Computed values

The (100) surface of LaRuGe (P4/nmm) (12.9 Å film) was studied in r2SCAN+SOC, where its work function equals 3.13 eV.